DFT results

- CNbTa (P3m1): r2SCAN meta-GGA (remark: doubtful) mean carrier speed at the Fermi energy 3.758 10⁵ m/s